{"compound": "interstitial Cl in amorphous In-Ga-Zn-O with an In:Ga:Zn atomic ratio of 1:2:1", "system": "at a site where it rests at charge -1 as a chloride ion, with Cl bonded to Zn at 2.27 Å, Zn at 2.67 Å, Fermi level at the conduction band minimum, against ½Cl2", "method": "r2SCAN", "remark": "a learned potential made the glass; not checked against measurements; one site in one model", "energy required to form the defect in charge state -1 [eV]": -0.69}
{"compound": "isolated neutral Be–Se atom pair", "system": "lowest electronic state found, the interaction energy over the bare nuclei's repulsion", "method": "scalar-relativistic r2SCAN", "remark": "not checked against measurements", "interatomic screening function at 0.8 Å separation": 0.0277, "interatomic screening function at 0.9 Å separation": 0.0204, "interatomic screening function at 1 Å separation": 0.0148, "interatomic screening function at 1.1 Å separation": 0.0102, "interatomic screening function at 1.2 Å separation": 0.00647, "interatomic screening function at 1.3 Å separation": 0.00346}
{"compound": "4-atom Mo nanocluster on a bare rutile TiO2(110) support", "system": "unreacted with the surface", "method": "rev-vdW-DF2", "remark": "the same calculation in r2SCAN+rVV10 missed its lab check; depends on the slab's thickness", "energy of the heaped or upright form less the flat-lying form [eV]": 0.20}
{"compound": "MoPt2", "space_group": "Immm", "method": "TASK", "remark": "not checked against measurements; the lattice has imaginary phonons at 295 K in one or more functionals", "AFS (sum of spin-up and spin-down) [Å⁻²]": 36.5, "mean Fermi velocity vF [×10⁵ m/s]": 6.62, "electronic density of states at the Fermi energy, N(EF) [states/(eV atom)]": 0.578}
{"compound": "dissociation of adsorbed SiCl2CH2CHCH2 into adsorbed SiClCH2CHCH2 and Cl on the Ni/Si-terminated NiSi(111) surface", "method": "r2SCAN+rVV10//rev-vdW-DF2", "remark": "the same calculation in rev-vdW-DF2 missed its lab check", "barrier height from the adsorbed reactant to the transition state [eV]": 0.12}
{"compound": "Ag atom occupying an Hf site in amorphous Hf41Si11N48", "system": "mean over sites", "method": "r2SCAN", "remark": "not checked against measurements; a learned potential made the glass; some hops end in hardly any well; sites were chosen for an easy hop of the host's atom", "energy barrier for hopping into an adjacent Hf vacancy [eV]": 0.26}
{"compound": "4H-silicon carbide", "space_group": "P63mc", "system": "F–N complex (F_C–N_C), in its lowest form at each charge", "method": "HSE06", "remark": "not checked against measurements", "lowest principal value of the elastic dipole tensor for q = -1, EF = E_VBM (positive = expansive) [eV]": -0.4, "middle eigenvalue of the elastic dipole tensor, charge state -1, EF at the valence band maximum (positive for lattice expansion) [eV]": 4.5, "largest eigenvalue of the defect force-dipole tensor at charge -1, with the Fermi level at the valence band edge (positive when the defect expands the lattice) [eV]": 22.0}
{"compound": "hexagonal Zr5NiSb3", "space_group": "P63/mcm", "system": "r2SCAN structure", "method": "r2SCAN + Boltzmann transport with a constant mean free path", "remark": "this method missed its lab check; the mean Hall coefficient's sign depends on the scattering that is assumed; so anisotropic that a polycrystal's value can lie far from the mean", "weak-field ordinary Hall coefficient at 295 K with the magnetic field along the a axis [×10⁻¹⁰ m³/C]": 0.602, "RH (ordinary, B → 0, B ∥ c, T = 295 K, negative if electron-like) [×10⁻¹⁰ m³/C]": 7.03, "ordinary RH at 295 K (low-field limit, directional average, negative if electron-like) [×10⁻¹⁰ m³/C]": 2.75}